r2SCAN+U gives UB4O8 (space group C2/c) a first moment of the normalized uranium partial phonon density of states of 118 cm-1, a first moment of the normalized boron partial phonon density of states of 852 cm-1 and a first moment of the normalized oxygen partial phonon density of states of 584 cm-1.
r2SCAN gives orthorhombic Fe<sub>3</sub>Al<sub>2</sub>Si<sub>4</sub> (space group Cmcm) a ρ<sub>a</sub>(300 K) of 6.5 μΩ·cm, a 300 K resistivity in the b direction of 200 μΩ·cm and an electrical resistivity along the c axis at 300 K of 210 μΩ·cm.